First-principles data

According to r²SCAN+D3(BJ)-ATM, the (110) surface plane of monoclinic VNbO₄ in C2/m, no. 12 (film 11.0 angstroms in thickness) has a largest spin moment on one atom of 1.590 μB.
At the DFT-r2SCAN level, the (010) surface plane of orthorhombic Y₆RuRh₅ in Cmmm, no. 65 (film 7.2 angstroms in thickness) shows a mean distance to the nearest neighbour of 2.882 Å, a distance between the film's outermost nuclei of 4.886 Å and a shortest distance between two atoms of 2.802 Å.
According to SevenNet-l3i5 (machine-learned potential), tetragonal BaSrLa₈Mg₂ in I4/mmm, no. 139 has a formation energy of 0.02 eV/atom.
At the WC level, the (11-20) surface of MgZn2N2 in P-3m1 (6.6 Å film) shows a calculated smallest direct gap of 0.825 eV.
At the DFT (LDA) level, a neutral V_Al center (site 4 of 4) in trigonal CaMg₃Al₈ in P3m1, no. 156 (36-atom host supercell, chemical potentials taken from the elemental phases) (remark: doubtful: it includes the strain energy of another functional's geometry) shows a formation energy of 0.61 eV.
According to DFT-HSE06, orthorhombic ZrNb₂C₂ in Immm, no. 71 has a calculated band gap of 0.00 eV.
According to SCAN+rVV10, a Sr_Ba center (site 1 of 2) in trigonal Ba₃Hf₂InO₉ in P3̄m1, no. 164 (substitution level 1/6) has a density of states within about 0.4 eV of the Fermi level of 0.715 states/eV per atom.
According to M06-SX, a neutral O interstitial in MgCd3Sn2O8 in Pm (56-atom cell) has a calculated widest gap near the Fermi level of 2.833 eV and a calculated gap between filled and empty levels of 2.833 eV.
According to DFT-r2SCAN, an In_Cd center (site 4 of 4) in trigonal Cd₄Hg₂Se₅Te in P3m1, no. 156 (substitution level 1/16) has a lattice constant a of 4.422 Å, a lattice constant c of 21.51 Å, a mean distance from the doped site to its 4 nearest neighbours of 2.659 Å and a change in volume per atom of 0.720 %.
At the DFT-HSE06 level, the (001) surface of In2HfO5 in Cmcm (5.4 Å film) shows an electron affinity of 3.40 eV.
According to DFT-HSE06, Ni substituting for Ru in TaRuCu2 in I4/mmm (1 in 9) (remark: doubtful: it includes the strain energy of another functional's geometry) has a substitution energy of 0.63 eV.
At the DFT-HSE06 level, a neutral V_Se center in a sheet of BiSeBr (36-site supercell) (remark: doubtful) shows an electron affinity of 4.38 eV.
According to vdW-DF3-opt1, the (101̄0) surface plane of trigonal Cu₄Al in P3̄m1, no. 164 (film 9.1 angstroms in thickness) (remark: doubtful: it includes the strain energy of another functional's geometry) has a surface energy of 1.31 J/m2.
At the PET-OMat-S (machine-learned potential) level, the (110) surface plane of CrB-type HfAl in Cmcm, no. 63 (film 12.3 angstroms in thickness) shows a surface energy of 1.94 J/m2.
At the DFT-HSE06 level, tetragonal Ca₂Cu₄ZnGe₃ in P4̄m2, no. 115 shows a density of states within about 0.4 eV of the Fermi level of 0.332 states/eV per atom.
According to DFT (LDA), the (010) surface plane of monoclinic Ge₃SSeTe in Cm, no. 8 (film 5.9 angstroms in thickness) (remark: doubtful: it includes the strain energy of another functional's geometry) has a surface energy of 0.52 J/m2.
According to DFT-r2SCAN, a Co_Ni center in tetragonal PtNiCu₂ in I4/mmm, no. 139 (substitution level 1/8) (remark: doubtful: the cells may be in different spin or electronic states, so their differences needn't come from the stated change) has a substitution energy of 0.04 eV.
At the vdW-DF2 level, tetragonal LaPt₂ZnSi in P4/nmm, no. 129 (remark: doubtful: it includes the strain energy of another functional's geometry) shows a formation energy of -0.86 eV/atom.
At the DFT-PBEsol level, a Pb_Al center (site 3 of 3) in orthorhombic Al₄CO₄ in Cmc2₁, no. 36 (dopant: Pb, 3.12%) (remark: doubtful: the cell isn't fully relaxed) shows a calculated widest gap near the Fermi level of 1.655 eV and a calculated gap between filled and empty levels of 0.501 eV.
According to DFT-PBEsol, a neutral Ga vacancy in ScNi4Ga in F-43m (24-atom cell, from the pure elements) has a formation energy of 2.34 eV.
According to DFT-r2SCAN, a neutral V_Pb center (site 4 of 4) in monoclinic Pb₄SnSe₄Te in Cm, no. 8 (30-site supercell) has a mean outward shift of the defect site's first shell of neighbours of 0.138 Å and a largest shift of a host atom of 0.276 Å.
According to HISS, trigonal Zr₂Pd₃NiAl₂ in P3m1, no. 156 has a density of states within about 0.2 eV of the Fermi level of 0.474 states/eV per atom.
At the DFT-r2SCAN level, a Zr_Nb center in tetragonal CaNb₂Ru₃ in P4/mmm, no. 123 (substitution level 1/8) shows a lattice constant a of 3.197 Å, a lattice constant c of 10.19 Å, a mean distance from the doped site to its 8 nearest neighbours of 2.748 Å and a change in volume per atom of 0.729 %.
According to DFT-r2SCAN, orthorhombic Ti₂Ta₂Pt₄Al₃Cu₅ in Fmm2, no. 42 has a formation energy of -0.44 eV/atom.